Compound; Symmetry; Method; Remark; Result
Na2CoH2F8; No. 12; r2SCAN+U; -; "nearest neighbours (H–F) 0.96 Å; nearest neighbours (Co–F) 1.77 Å; nearest neighbours (Na–F) 2.33 Å"
MgPoO3; No. 62; r2SCAN meta-GGA; -; volume 12 Å³ per atom
Ni4InSb12; No. 204; r2SCAN meta-GGA; metallic, and in good metals electrons carry most of the heat; "bulk over shear modulus 2.30; longitudinal sound speed 4.07 km/s; transverse sound speed 2.14 km/s; mean sound speed 2.39 km/s; Debye temperature 249 K; minimum lattice thermal conductivity 0.57 W/(m K)"
Sn3GeS4; No. 6; r2SCAN+rVV10; -; "electron mass within layers 0.27 m_e; electron density of states mass 0.56 m_e; effective density of conduction states at 300 K 1.1e+19 per cm³; distance to the next conduction band 0.62 eV; hole mass 0.53 m_e; hole mass within layers 0.38 m_e"
Ni7Rh; No. 225; r2SCAN meta-GGA; -; "permittivity at 633 nm (ε1) -14; permittivity at 633 nm (ε2) 27"
La2Ru2Si; No. 15; r2SCAN meta-GGA; -; "absorption of a small sphere in water (400 to 700 nm) 12 μm²/μm³; absorption of a small sphere in water (700 to 1350 nm) 4.1 μm²/μm³"
Sr2CoPdO6; P-1; r2SCAN+U; -; "elastic constant (C44) 41.0 GPa; elastic constant (C55) 34.4 GPa; elastic constant (C66) 44.6 GPa; elastic constant (C14) -1.8 GPa; elastic constant (C15) 8.5 GPa; elastic constant (C16) -0.3 GPa"
TlSr2ScO5; No. 46; r2SCAN meta-GGA; -; "electrons per atom (filled shells, O 2p) 5.1; band centre from the valence band top (filled shells, O 2p) -1.76 eV"